DFT results

* CsBaFe3F12 [C2/c]: r2SCAN+U net moment 0.00 μB per atom
* Sc5Ge2Sb2 [Cmce]: DFT-r2SCAN net moment 0.07 μB per atom
* CuAs2O6 [P42/mnm]: r2SCAN+U net moment 0.00 μB per atom
* Na2ReF6 [P42/mnm]: DFT-r2SCAN net moment 0.33 μB per atom
* HfZnGa [Imma]: DFT-r2SCAN net moment 0.00 μB per atom
* C12H12N8NiO [P-1]: r2SCAN+rVV10 net moment 0.03 μB per atom
* Ti3AuO [Pm-3m]: DFT-r2SCAN net moment 0.38 μB per atom
* La4MgMn3O12 [P-1]: r2SCAN+U net moment 0.55 μB per atom
* RhPt3 [I4/mmm]: DFT-r2SCAN net moment 0.51 μB per atom
* Ca6RuSb2 [P-62m]: r2SCAN+rVV10 net moment 0.00 μB per atom
* LiCeOS [P4/nmm]: DFT-r2SCAN net moment 0.00 μB per atom
* Tl6CoCl8 [R-3m]: r2SCAN+U+rVV10 net moment 0.20 μB per atom